ordered Sn$_{0.5}$Si$_{0.25}$Ge$_{0.25}$ (P2/c, No. 13), 2 + 2 superlattice by PET-OMAD-S (machine-learned potential) => θ$_D$ from the mean sound velocity 213.3 K
Li$_4$TeSeO$_6$ (P1, No. 1), 1 + 1 superlattice by SevenNet-0 (machine-learned potential) => θ$_D$ from the mean sound velocity 338.8 K
ordered Al$_{0.5}$Ga$_{0.5}$P (P$\bar{4}$m2, No. 115), 3 + 3 superlattice by GFN1-xTB (tight binding) => θ$_D$ from the mean sound velocity 419.5 K
WTiO$_4$ (Cmmm, No. 65), 1 + 1 superlattice by SevenNet-0 (machine-learned potential) (remark: doubtful: it relaxed to a cell whose proportions differ from the given one's by over 8%) => θ$_D$ from the mean sound velocity 351.9 K
NbZrN$_2$ (C2/m, No. 12) by PET-OMAD-S (machine-learned potential) => θ$_D$ from the mean sound velocity 625.4 K
ordered CsNaTe$_{0.5}$S$_{0.5}$ (P4mm, No. 99), 1 + 1 superlattice by PET-MAD-S 1.6 (machine-learned potential) => θ$_D$ from the mean sound velocity 167.0 K
ordered Mg$_{0.5}$Zn$_{0.5}$PbTe$_2$ (Cm, No. 8) by PET-OMat-S (machine-learned potential) => θ$_D$ from the mean sound velocity 147.1 K
ordered GaSb$_{0.5}$As$_{0.5}$ (P$\bar{4}$m2, No. 115), 3 + 3 superlattice by PBEsol (remark: doubtful) => θ$_D$ from the mean sound velocity 267.6 K
MnFeNi2 (I4/mmm) by MEAM (force field) (remark: doubtful: it relaxed to a cell whose proportions differ from the given one's by over 8%) => θ$_D$ from the mean sound velocity 413.1 K
AuNaO (Cmme, No. 67) by PBEsol => θ$_D$ from the mean sound velocity 122.3 K
ordered Hf$_{0.5}$Zr$_{1.5}$CN (Cmmm, No. 65), 1 + 1 superlattice by MACE-MPA-0 (machine-learned potential) => θ$_D$ from the mean sound velocity 669.3 K
ordered AlP$_{0.5}$As$_{0.25}$Sb$_{0.25}$ (I$\bar{4}$, No. 82) by PET-OMat-S (machine-learned potential) => θ$_D$ from the mean sound velocity 399.4 K
ordered Zn$_{0.5}$Hg$_{0.5}$HfO$_3$ (R32, No. 155), 1 + 1 superlattice by MACE-MPA-0 (machine-learned potential) => θ$_D$ from the mean sound velocity 404.7 K
ordered Ta$_{0.5}$Nb$_{0.5}$As$_{0.5}$P$_{0.5}$ (Cm, No. 8), 1 + 1 superlattice by SevenNet-0 (machine-learned potential) => θ$_D$ from the mean sound velocity 338.4 K
ordered PdSi$_{0.5}$Ge$_{0.5}$ (Pmc2$_1$, No. 26), 1 + 1 superlattice by PET-OMat-S (machine-learned potential) => θ$_D$ from the mean sound velocity 313.1 K
PbSnSTe (Pm, No. 6), 1 + 1 superlattice by MACE-MPA-0 (machine-learned potential) => θ$_D$ from the mean sound velocity 140.2 K
PtIrW$_4$Nb$_2$ (Pm, No. 6) by PET-OMat-S (machine-learned potential) => θ$_D$ from the mean sound velocity 332.3 K
CuAu-ordered InGaSb2 (P-4m2), 1 + 1 superlattice by optB86b-vdW (remark: doubtful) => θ$_D$ from the mean sound velocity 206.7 K
ordered Zr$_{0.5}$Ti$_{0.5}$Si$_{0.5}$Ge$_{0.5}$ (Pm, No. 6) by PET-OMAD-S (machine-learned potential) => θ$_D$ from the mean sound velocity 476.2 K